DFT results

| Compound | Case | Theory | Remark | ΔEB(In 3d) with respect to the pristine-film In average [eV] |
|---|---|---|---|---|
| reduced-density amorphous InGaZnO4 (ρ = 5.53 g cm⁻³) | In atom (with a share of the trapped electrons; neighbours O at 2.08, 2.09 and 2.18 Å; nearest metal Ga at 2.60 Å; 2.91 Å from the defect) at interstitial H (charge -1; as a hydroxyl; nearest metals Zn at 2.3 Å, In at 2.6 Å, Zn at 2.9 Å, In at 2.9 Å and Ga at 2.9 Å) | HSE06 ΔSCF on r2SCAN geometries | not checked against measurements; a learned potential made the glass; metals trap two of the electrons, and in HSE06 such forms are almost never as stable as charge +1; without the cell's charged background, about 0.2 eV higher per unit of positive charge | -0.29 |